- unsupported (100) slab of rutile SnO$_{2}$ (space group P42/mnm) containing 3 cation layers, clean surface: one-shot HSE06 on r²SCAN+rVV10 orbitals and geometries (remark: not checked against measurements) surface energy (mean of both faces) 1.34 J/m², energy relative to the bulk rutile (P42/mnm) phase 848.7 meV per cation
- gas-phase reaction IrCp(C4H6) → IrCp + butadiene, C4H6: butadiene: a collision-limit estimate on r²SCAN-D4//PBE0-D3(BJ) (remark: not checked against measurements) log10 of an upper bound on the high-pressure rate constant in s⁻¹ (200 °C) -28.9, log10 of an upper bound on the high-pressure rate constant in s⁻¹ (300 °C) -20.2, log10 of an upper bound on the high-pressure rate constant in s⁻¹ (400 °C) -14.1
- WBr4 + CH3Br abstraction channel of the gas-phase WBr5 + CH3 reaction: ωB97M-V//ωB97X-D3(BJ) Eckart tunneling factor at the highest transition state (100 °C) 1, Eckart tunneling factor at the highest transition state (200 °C) 1, Eckart tunneling factor at the highest transition state (300 °C) 1, Eckart tunneling factor at the highest transition state (400 °C) 1
- reaction H2O* + O* → 2 OH* on Mo(110) precovered with 10.7 O per nm², cell cross-section 1.12 nm^2: RPBE//rev-vdW-DF2 (remark: the layer rearranges into a lower form than its reference; the layer has a lower arrangement that the search missed) activation barrier from the separately adsorbed reactants 0.50 eV
- α-cristobalite SiO2(101) with 4.9 single silanols per nm², Hf atom (in C13H17HfO4; bonded to O and 6 C, and to 2 O of the surface) of the adsorbed product of the step O-Hf(MeCp)2(OMe)* + O3 → O-Hf(MeCp)(OMe)(MeCpO3)* (earlier: Hf(MeCp)2Me(OMe) binds at O-H and loses Me as CH4), coverage 0.61 per nm²: r²SCAN ΔSCF on r²SCAN+rVV10 geometries (remark: its lab check passed, but had no case like this; its calibration, in a metal, may not carry over; the product may have lower forms; less sure for a transition metal in a compound) core-level Hf 4f7/2 binding energy (from the vacuum level of the adsorbate-free surface, calibrated to one measured line) 21.92 eV
- gas-phase dissociative electron attachment e⁻ + TaCl4(OiPr) → TaCl4⁻ + OiPr: ωB97M-V//ωB97X-D3(BJ) (remark: not checked against measurements; a ground state's spin is unsure) thermochemical threshold energy at 0 K 2.20 eV
- CH$_{3}$CH* → CH$_{3}$C* + H* on Si-terminated HfSi(210) (b < c < a): harmonic transition-state theory on rev-vdW-DF2 (remark: this method missed its lab check on barriers) log10 of the forward rate constant in s⁻¹ (200 °C) 3.3, log10 of the forward rate constant in s⁻¹ (300 °C) 5.1, log10 of the forward rate constant in s⁻¹ (400 °C) 6.3, log10 of the backward rate constant in s⁻¹ (300 °C, per site at unit coverages) 7.4
- sodium–rhodium neutral-atom pair in isolation, lowest state found, referenced to the free atoms: scalar-relativistic CCSD(T) (remark: not checked against measurements) interaction energy (0.7 Å apart) 319.9 eV, interaction energy (0.8 Å apart) 199.7 eV, interaction energy (0.9 Å apart) 127.5 eV, interaction energy (1 Å apart) 81.18 eV, interaction energy (1.1 Å apart) 51.13 eV, interaction energy (1.2 Å apart) 31.96 eV
- wurtzite ZnO (P63mc), F on O's site next to a vacancy of O, charge +1, atom: O with 4 Zn at 1.93 to 2.00 Å, 3.1 Å from the defect: PBEsol ΔSCF on r²SCAN geometries (remark: such values missed their lab check) core-level O 1s binding-energy shift (relative to the perfect crystal) 0.43 eV
- theta-Al$_{2}$O$_{3}$ (C2/m), oxygen–aluminum divacancy (VO–VAl), charge +1, spin 1, on the Al site with 4 O at a mean 1.77 Å and the O site with 3 Al at a mean 1.83 Å, about C1 symmetry, nucleus: Al with 4 O at 1.76 to 1.79 Å, 6.04 Å from the atom with the most spin: DD-PBE0 on HSE06 geometries (remark: the isotropic part lacks core polarization) isotropic ²⁷Al hyperfine coupling a -8.23 MHz, axial ²⁷Al hyperfine coupling b (A∥ = a + 2b) 0.41 MHz
- H-terminated Si(001)-(2×1), reaction Si2H6(g) + H* → Si2H5* + H2(g) (exchange with a surface group; the molecule's Si atom gives one of its own H atoms to the leaving group, and takes the surface's) at a surface Ge atom next to Si, periodic surface cell, 2.36 nm²: transition-state theory on rev-vdW-DF2//r²SCAN+rVV10 (remark: not checked against measurements) log10 of the rate constant of crossing the barrier in s⁻¹ (from the adsorbed state, 800 °C) 4.5
- HfBr$_{4}$ on the hydroxylated ($\bar{1}$11) facet of monoclinic-phase HfO$_{2}$ bearing both terminal (2.3 nm⁻²) and bridging (2.3 nm⁻²) OH, molecular adsorption, coverage 0.76 nm⁻²: HSE06-D3//r²SCAN+rVV10 (remark: not checked against measurements; at best metastable, as a reacted form is lower in r2SCAN+rVV10; a bond of the surface opens) adsorption energy (negative if bound) -3.39 eV
- Al/Ir-terminated IrAl(110): Al(Me-amd)I2* -> AlI$_{2}$* + Me-amd*, Me-amd: N,N'-dimethylacetamidinate: RPBE//rev-vdW-DF2 (remark: this method puts whole depositions too far uphill; an adsorbate has partly split) reaction energy (each species adsorbed separately) -0.04 eV
- perovskite (BaTiO$_{3}$)_8 containing 4 substitutional Zr at Ti positions, one quasi-random cell, stress-free, space group Cc: r²SCAN+rVV10 (remark: not checked against measurements) effective coordination number of Ti 4.9, largest displacement of Ti from its ideal site 0.18 Å, mean bond length of Zr 2.086 Å, shortest bond of Zr 2.041 Å, effective coordination number of Zr 5.9, largest displacement of Zr from its ideal site 0.05 Å
- wurtzite GaN (P63mc), Na on Ga's site, charge -1, spin 1/2, about Cs symmetry, nucleus: Ga with 4 N at 1.94 to 1.95 Å, 3.43 Å from the atom with the most spin: HSE quadrupole coupling eQVzz/h of ⁶⁹Ga 2.04 MHz, field-gradient asymmetry η 0.85, net spin on the atom (in its Voronoi cell) -0.002 electrons, net s spin on the atom (in its PAW sphere) -0.001 electrons, net p spin on the atom (in its PAW sphere) -0.001 electrons
- Cu (Fm$\bar{3}$m), interstitial B atom (B$_{i}$): PBEsol + defect scattering theory residual resistivity in the dilute limit 4.60 μΩ cm per at.%
- PF3 adsorbed on Al/Ni-terminated NiAl(110) precovered with 4.9 Al(CH3) per nm², 1.64 nm² cell: rev-vdW-DF2 shortest bond from adsorbate P to surface Ni 2.07 Å, longest F-P bond length within the adsorbate 1.60 Å
- zincblende GaAs (F$\bar{4}$3m), Sn incorporated on the As sublattice (SnAs), lowest formation energy configuration for each q: HSE change in formation energy at a hydrostatic volume change of -1.5% (charge 0) 89 meV, change in formation energy at a hydrostatic volume change of +1.5% (charge 0) -87 meV, change in formation energy at -2% biaxial strain in the (001) plane in the most favourable orientation (charge 0) 71 meV, change in formation energy at +2% biaxial strain in the (001) plane in the most favourable orientation (charge 0) -190 meV, change in formation energy at -1% strain under uniaxial stress along [110] in the most favourable orientation (charge 0) -7 meV, change in formation energy at +1% strain under uniaxial stress along [110] in the most favourable orientation (charge 0) -52 meV
- interstitial O in amorphous InGaZnO4 of low density (5.53 g/cm³), charge -2, as an oxide ion, with O bonded to Zn at 1.88 Å, Ga at 1.91 Å, In at 2.29 Å: r²SCAN (remark: a learned potential made the glass) highest harmonic wavenumber of the defect's atoms, with the host held 610 cm-1, Bader charge of that O -1.28 e
- CF$_{2}$ precursor or reactant on an unpassivated monoclinic ZrO$_{2}$($\bar{1}$11) surface, coverage 0.75 per nm², reacted: split into CF (on O and Zr) and F (on Zr), 1 C-F bond opened: r²SCAN+rVV10 (remark: not checked against measurements; other products may be lower) reactive adsorption energy from the gas (negative if exothermic) -3.34 eV
- Pd on Se's site in free-standing monolayer PdSe2 (pentagonal): HSE most stable charge with Fermi level in mid gap 0.00 e, highest stable charge 0.00 e, lowest stable charge -1 e
- 4H-SiC, N incorporated on the C sublattice (NC), 4H structure, h site of the C sublattice, defect charge +1, 1 × 10^20 defects per cm³, scattering by free carriers omitted, mean over directions: HSE06 (partly with r²SCAN force constants) + T-matrix and Boltzmann transport (remark: the same calculation in r2SCAN missed its lab check on dopants that give free carriers; the defect's scattering is probably a little low) lattice thermal conductivity at 300 K (with only the defect's force-constant change) 455 W/(m K)
- amorphous In-Zn oxide (In:Zn = 2:1), O atom (bonded to 3 In and 1 Zn at 1.99 to 2.33 Å), defect-free, quenched sample 1: r²SCAN (remark: such values missed their lab check; a learned potential made the glass) quadrupole coupling C_Q of ¹⁷O -3.59 MHz, field-gradient asymmetry η 0.21
- Sigma 17 (223)[1$\bar{1}$0] symmetrical tilt GB in TiC with the NaCl structure: RPBE (remark: not checked against measurements; a lower structure may exist) work of separation 4.44 J/m²